Calculated properties

Calculations on BaMn2GeAs (I4mm) with r2SCAN yield a total magnetic moment per atom of 0.00 μB/atom.
With r2SCAN+U+rVV10, we obtain for VIBr2 (P-1) (remark: the magnetic order is undecided) a total magnetic moment per atom of 0.50 μB/atom.
Calculations on scandium platinum germanide (ScPt2Ge) (P63/mmc) with r2SCAN yield a total magnetic moment per atom of 0.00 μB/atom.
Calculations on zinc nickel oxide (ZnNi2O4) (Imma) with r2SCAN+U yield a total magnetic moment per atom of 0.00 μB/atom.
With r2SCAN+rVV10, we obtain for SrHS(OH) (P21/m) a total magnetic moment per atom of 0.00 μB/atom.
With r2SCAN, we obtain for barium copper telluride (BaCu2Te2) (I4/mmm) a total magnetic moment per atom of 0.00 μB/atom.
Calculations on lanthanum palladium iodide (La6PdI10) (P-3m1) with r2SCAN+rVV10 (remark: the magnetic order is undecided) yield a total magnetic moment per atom of 0.00 μB/atom.
With HSE06, we obtain for Li2CrO3 (Fddd) a total magnetic moment per atom of 0.00 μB/atom.
With r2SCAN+rVV10, we obtain for CrSCl (F-43m) a total magnetic moment per atom of 0.00 μB/atom.
With r2SCAN, we obtain for bismuth manganese sulfide (Bi2Mn2S5) (R-3m) a total magnetic moment per atom of 0.00 μB/atom.
With HSE06, we obtain for cesium hexafluoroantimonate (P63/mmc) a total magnetic moment per atom of 0.00 μB/atom.
With r2SCAN, we obtain for the Gd-Ag-Zn compound GdAg6Zn (Fm-3m) a total magnetic moment per atom of 0.00 μB/atom.